m-ZrO<sub>2</sub>, Ge<sub>Zr</sub>-Nb<sub>Zr</sub> complex, charge -2, spin 1/2, about C1 symmetry, nucleus: Nb with 7 O at 2.00 to 2.28 Å, part of the defect and with the most spin; r2SCAN on HSE06 geometries (remark: transition-metal guests' couplings missed their lab check; the orbital term is left out, and may be large; in a test radical the isotropic part was over 25% off the all-electron value); anisotropic hyperfine constant b of ⁹³Nb (A∥ = a + 2b) -84.2 MHz
monoclinic HfO<sub>2</sub>, Nb<sub>Hf</sub>-Va<sub>O</sub> complex, charge -3, spin 1, on the O site with 3 Hf at a mean 2.08 Å, about C1 symmetry, nucleus: Nb with 4 O at 2.10 to 2.24 Å and 1 Hf at 2.78 Å, part of the defect and with the most spin; DFT-HSE06 (remark: transition-metal guests' couplings missed their lab check; the ground state is unsure; the orbital term is left out, and may be large); anisotropic hyperfine constant b of ⁹³Nb (A∥ = a + 2b) 20.8 MHz